Computed values

With PBEsol + non-self-consistent spin-orbit coupling on rescaled r²SCAN geometries, we obtain for a freestanding [100]-oriented nanowire, 0.78 nm in diameter, of NZr in Fm-3m, no. 225 (modeled as a periodic Zr9N9 cell of 18 atoms) a g(EF), electronic density of states per atom at the Fermi level of 0.387 states/(eV atom).

With PBEsol + non-self-consistent spin-orbit coupling on rescaled r²SCAN geometries, we obtain for a free-standing (100) slab, 1.94 nm thick, of AlRu in Pm-3m, no. 221 (13-layer slab, Al-terminated on both sides) a g(EF), electronic density of states per atom at the Fermi level of 0.624 states/(eV atom).

With LDA on PBEsol geometries, we obtain for Al lattice sites left vacant at random in Al3Ni2 in P-3m1, no. 164 (defect-to-lattice-site ratio 6.0:100, corresponding to 10% of the aluminum positions) a g(EF), electronic density of states per atom at the Fermi level of 0.37 states/(eV atom).

With r²SCAN on PBEsol geometries, we obtain for H atoms randomly occupying interstitial sites in W in Im-3m, no. 229 (concentration of 3.0 per 100 host sites) a g(EF), electronic density of states per atom at the Fermi level of 0.42 states/(eV atom).

Calculations on Al lattice sites left vacant at random in Al3Pd2 in P-3m1, no. 164 (defect-to-lattice-site ratio 6.0:100, corresponding to 10% of the aluminum positions) with DFT (PBEsol) yield a g(EF), electronic density of states per atom at the Fermi level of 0.31 states/(eV atom).

Calculations on a free-standing (100) slab, 1.04 nm thick, of AlRh in Pm-3m, no. 221 (7-layer slab, Al-terminated on both sides) with PBEsol + non-self-consistent spin-orbit coupling on rescaled r²SCAN geometries (remark: the relaxation wasn't fully converged; functionals differ widely on its moments; run without spin, though it may be magnetic) yield a g(EF), electronic density of states per atom at the Fermi level of 0.824 states/(eV atom).

Calculations on a free-standing (110) slab, 3.04 nm thick, of Ta in Im-3m, no. 229 (thickness of 13 atomic planes) with RPBE on rescaled r²SCAN geometries (remark: a lower magnetic state may have been missed) yield a g(EF), electronic density of states per atom at the Fermi level of 1.29 states/(eV atom).

With r2SCAN meta-GGA, we obtain for a free-standing (100) slab, 0.69 nm thick, of AsTa in I41md, no. 109 (thickness of 4 atomic planes) a g(EF), electronic density of states per atom at the Fermi level of 0.186 states/(eV atom).